Computed values

## Ti3TaAl2N2 (P-3m1), P-3m1 order with 0% unlike pairs
TM results
remark: doubtful: it includes the strain energy of another functional's geometry
E_form: -1.1 eV per atom

## Li3MgIr4Zn4 (Cm)
BLYP results
remark: doubtful: it includes the strain energy of another functional's geometry
E_form: -0.3 eV per atom

## TaRu7 (Fm-3m)
PET-MAD-S 1.6 (machine-learned potential) results
E_form: 0.0 eV per atom

## Sn2HfS6, sheet
MS0 results
E_form: -0.8 eV per atom

## Si2Se3 (P-31m)
LAK results
remark: doubtful: it includes the strain energy of another functional's geometry
E_form: -0.1 eV per atom

## MgBePb2P4 (I-4)
MS0 results
E_form: -0.1 eV per atom

## IrPt5Cu4 (P4/mmm)
DFT-PBEsol results
E_form: -0.1 eV per atom

## Sr3NiPtO6 (R-3c)
DFT-PBEsol results
E_form: -1.9 eV per atom

## Nb2CuAl3 (R-3m)
DFT-PBEsol results
E_form: -0.4 eV per atom

## Zr2Ag2Mg3Sn (Fmmm)
DFT-HSE06 results
E_form: -0.2 eV per atom

## Cd3Sn2SeTe4 (Imm2)
DFT-r2SCAN results
E_form: -0.4 eV per atom

## MnCu2 (Pnma)
DFT-PBEsol results
E_form: 0.1 eV per atom

## CdB2GeO6 (R-3)
DFT-r2SCAN results
E_form: -2.2 eV per atom

## CoRu2 (Cmcm)
DFT-HSE06 results
E_form: 0.5 eV per atom

## HfPo (F-43m)
DFT-r2SCAN results
E_form: 0.6 eV per atom

## diboron trioxide-II
DFT (LDA) results
remark: doubtful: it includes the strain energy of another functional's geometry
E_form: -2.8 eV per atom
experiment: B2O3 (hexagonal, P3121): formation enthalpy -2.637 eV/atom

## NbMoGa6 (P4/mmm)
OFR2 results
remark: doubtful: it includes the strain energy of another functional's geometry
E_form: -0.2 eV per atom

## Cs3Na3Sb2 (P3m1)
DFT-r2SCAN results
E_form: -0.5 eV per atom

## TlCuGa2Te4 (I-42m)
DFT-r2SCAN results
E_form: -0.2 eV per atom

## W2Fe3Sb (P6_3/mmc)
DFT-PBEsol results
E_form: 0.1 eV per atom

## dimagnesium silicate (Mg2SiO4) (P-3m1)
PBEsol+D3 results
remark: doubtful: it includes the strain energy of another functional's geometry
E_form: -2.9 eV per atom
experiment: Mg2SiO4 (olivine, Pnma): formation enthalpy -2170.4 kJ/mol (298.15 K)

## WMo10 (C2/m)
PET-OMat-S (machine-learned potential) results
E_form: 0.0 eV per atom

## Hf3TiS4Se4 (P-3m1)
r²SCAN-L results
remark: doubtful: it includes the strain energy of another functional's geometry
E_form: -1.6 eV per atom

## Hf2TiGeO8 (Cmmm)
r²SCAN+rVV10 results
remark: doubtful: it includes the strain energy of another functional's geometry
E_form: -3.2 eV per atom

## yttrium disulfide (YS2) (P2_1/c)
DFT-PBEsol results
E_form: -1.9 eV per atom

## TiMoP2 (P6_3/mmc)
DFT-r2SCAN results
E_form: -1.0 eV per atom

## PbSnSe3 (Amm2)
DFT-r2SCAN results
remark: doubtful: the cells may differ in a second way, such as a distortion that only some of them made, so their differences needn't come from the stated change
E_form: -0.3 eV per atom

## Mg3Pd4Hg2 (P-3m1)
r²SCAN-L results
E_form: -0.4 eV per atom

## BaLi4P2 (Cmmm)
r²SCAN+D3(BJ) results
E_form: -0.8 eV per atom

## Zr3Ti3Sn2Si (P-62m)
DFT (LDA) results
remark: doubtful: it includes the strain energy of another functional's geometry
E_form: -0.7 eV per atom

## Pb3S2Te (P6_3mc)
DFT-PBEsol results
E_form: -0.3 eV per atom

## Sr2Ti2Sb2OF2 (I4/mmm)
SevenNet-0 (machine-learned potential) results
E_form: -2.3 eV per atom